DFT results

BaCaTe2 (barium calcium telluride) (No. 123), using the BaSrTe2 cell parameters by vdW-DF-C09 → theoretical smallest direct gap 1.941 eV
TiV2C2 (Immm) by PET-MAD-S 1.6 (machine-learned potential) → bulk modulus 195 GPa
MoCoPd2 intermetallic (No. 123) by PBEsol → volume 14 Å³/atom
MoVS2Se2 (No. 187) by optB88-vdW → density of states within about 0.2 eV of the Fermi level 0.388 states/eV per atom, spin polarisation near the Fermi level -46.92 %, largest spin moment on one atom 0.698 μB
WCo4Rh4 (Cm), +2% biaxial strain in the (100) plane by HSE06 (remark: doubtful: the run may have ended in a false, metastable or unconverged electronic or spin state) → net moment 1.0 μB/atom
Pd5Ag2As (I4/mmm), -0.75% biaxial strain in the (110) plane by MACE-MPA-0 (machine-learned potential) (remark: doubtful: it relaxed to a cell whose proportions differ from the given one's by over 8%) → volume 16 Å³/atom
PbAg2GeO4 (I222) by SCAN → mean electron mass 0.72 m_e
Cs2Rb2HgSb2 (cesium rubidium mercury antimonide) (No. 166), (0001) biaxial strain, ε = -1% by HSE06 → mean electron mass 0.28 m_e
R-phase BiFeO3, shear strain of +2.25% between the [1-100] and [0001] directions by PET-OMat-S+D3(BJ) (machine-learned potential) → energy relative to the unstrained cell 1.023 meV/atom, shear stress 1.141 GPa
YNbSe4 (yttrium niobium selenide) (No. 15), (100) biaxial strain, ε = +2.25% by r2SCAN → longest distance from Se to its first shell of neighbours 3.023 Å, strain normal to the (100) plane -1.777 %
Ti2MoGe6 (titanium molybdenum germanide) (No. 21) by r2SCAN → density of states within about 0.2 eV of the Fermi level 0.311 states/eV per atom
PuSe2 (plutonium selenide) (No. 129), biaxially strained by +1.5% in the (001) plane, cell otherwise fixed by PBEsol+SOC → density of states within about 0.2 eV of the Fermi level 2.026 states/eV per atom, largest spin moment on one atom 4.660 μB, largest orbital moment on one atom, in size 2.540 μB
Mg5NbO6 (magnesium niobium oxide) (No. 12) by PET-OMat-S (machine-learned potential) (remark: without LO-TO splitting) → top optical phonon 561 cm-1
Pb5HgO6 (lead mercury oxide) (No. 12) by MACE-MPA-0 (machine-learned potential) → energy of formation -1.0 eV/atom
Mg2Ge2P3As (No. 5) by B1WC → theoretical band gap 2.1 eV
InAlS2 (indium aluminum sulfide) (No. 62) by LDA (remark: doubtful: it includes the strain energy of another functional's geometry) → energy of formation -0.8 eV/atom
ZrTi3Ni4In2Sb2 (No. 5) by r2SCAN (remark: doubtful) → mean electron mass 0.70 m_e
TiPtSi2 (titanium platinum silicide) (No. 47), under uniaxial strain of -1% in the [010] direction by PET-MAD-S 1.6 (machine-learned potential) (remark: doubtful: it relaxed to a cell whose proportions differ from the given one's by over 8%) → energy relative to the unstrained cell 0.538 meV/atom, uniaxial stress, positive in tension -1.240 GPa
W5Ir intermetallic (No. 65) by PBEsol → volume 15 Å³/atom
B2Al3N4P (No. 119) by HSE06 → theoretical band gap 2.1 eV
Al3Se2 (aluminum selenide) (No. 166) by PBEsol → elastic constant C33 134.0 GPa, elastic constant C44 35.36 GPa, Poisson's ratio (Hill average) 0.299, longitudinal speed of sound in a polycrystal 4.993 km/s, transverse speed of sound in a polycrystal 2.671 km/s, elastic Debye temperature 330.3 K
Cu6InSn intermetallic (No. 187) by SevenNet-l3i5 (machine-learned potential) → shear modulus (Hill average) 21.55 GPa, Young's modulus (Hill average) 60.69 GPa, elastic constant C11 125.8 GPa, elastic constant C12 97.44 GPa, elastic constant C13 97.50 GPa, elastic constant C33 163.2 GPa
Ag2Ge3 (silver germanide) (No. 194) by MS-PBEl (remark: doubtful) → density of states within about 0.2 eV of the Fermi level 0.472 states/eV per atom
InGa4P4Sb (No. 8) by r2SCAN (remark: doubtful) → mean electron mass 0.25 m_e
FePt4Pd3 intermetallic (No. 139) by PBEsol → energy of formation -0.1 eV/atom
C7H8S (P21), at 2 GPa by HSE06+BSE → binding energy of the lowest direct exciton 0.856 eV, refractive index at 589 nm with excitons 1.935
MnFeIr2Co2Pb2 (No. 115), using the MnFeIr2Co2Ga2 cell parameters by r2SCAN → density of states within about 0.2 eV of the Fermi level 0.348 states/eV per atom, spin polarisation near the Fermi level -8.09 %, largest spin moment on one atom 3.653 μB
Mg2Ir2Ga3 (C2/m) by r2SCAN → density of states within about 0.2 eV of the Fermi level 0.356 states/eV per atom
PbCdZn2Se4 (lead cadmium zinc selenide) (No. 156) by SCAN → energy of formation -0.6 eV/atom
Ge2N2O (No. 44), biaxially strained by +2% in the (100) plane, cell otherwise fixed by PBEsol+D3(BJ) → mean electron mass 0.33 m_e
FeIr2Rh intermetallic (No. 119) by SevenNet-l3i5 (machine-learned potential) (remark: without LO-TO splitting) → top optical phonon 179 cm-1
LiBi4Nb3O14 (lithium bismuth niobium oxide) (No. 15), shear strain of +4.5% between the [001] and [010] directions by DSH+SOC → theoretical smallest direct gap 4.547 eV; vs experiment: unstrained LiBi4Nb3O14 (C2/c): band gap = 3.0 eV